Calculated properties

Nb4CrN5 [I4/m], (001) surface plane, film thickness 6.5 Å / hybrid DFT (HSE06) / work function: 2.84 eV
ScInTe2 [R3m], neutral Te vacancy (site 1 of 2), 28-atom cell, from the pure elements / DFT-PBEsol / formation energy: 2.85 eV
ordered Hf0.75Zr0.25N [C2/c] / PET-OMat-S (machine-learned potential) / shear modulus (Hill average): 134.5 GPa / Young's modulus (Hill average): 342.0 GPa / highest zone-centre vibration of the computed cell: 505.1 cm⁻¹ / Poisson's ratio (Hill average): 0.271 / longitudinal speed of sound in a polycrystal: 5.967 km/s / transverse speed of sound in a polycrystal: 3.343 km/s
RhSn4 [I41/acd] / DFT-PBEsol / formation energy: -0.32 eV/atom